Computed values

Formula & Case & Theory & Remark & Result \\
\hline
dissociation of rearranged CoH2Cl⁺ into CoHCl and H⁺ in the gas phase & - & ωB97M-V//ωB97X-D3(BJ) & not checked against measurements; unsure, as CCSD(T) disagrees & energy of dissociation at 0 K 7.22 eV \\
pristine W(110) & bis(tert-butylimido)bis(dimethylamido)molybdenum adsorbed, 1.48 nm² supercell, gas pressure 10 Pa & transition-state theory on r2SCAN+rVV10 & - & log10 of the equilibrium fractional coverage by the intact molecule at 250 °C, ignoring reactions 0.0 \\
cleavage of chlorine from surface-bound SiH2Cl, with SiH2 and Cl both staying adsorbed, on CoSi2(111) terminated by silicon & - & optB88-vdW//rev-vdW-DF2 & the same calculation in rev-vdW-DF2 missed its lab check & transition-state energy relative to the adsorbed reactant 0.26 eV \\
the gas-phase reaction MeCpH → cyclo[C(CH2)CH2CHCHCH] + H & MeCpH: 1-methylcyclopentadiene & a collision-limit estimate on r2SCAN-D4//PBE0-D3(BJ) with Lindemann falloff & not checked against measurements & upper bound on the rate constant as log10(k/s⁻¹), 300 °C, 100 Pa N2 -12.0 \\